First-principles data

formula, symmetry, functional, ρ_calc [g/cc], formation energy ΔEcp relative to the most competing phases [meV atom⁻¹], cohesive energy Ec [eV per atom]
anti-Ruddlesden–Popper Ba4As2O, I4/mmm, DFT (r2SCAN), 5.14, -18, 4.16